First-principles data

## Mg₆Ir₂Rh, (0001)-oriented film, about 8 Å thick (on the ordered crystal's own axes), with Hg for the outermost Mg
optB88-vdW results
work function Φ: 4.37 eV

## FePdP (P4/nmm), (100) surface plane, 9.0 Å film
r2SCAN+rVV10 results
surface energy σ: 1.55 J/m^2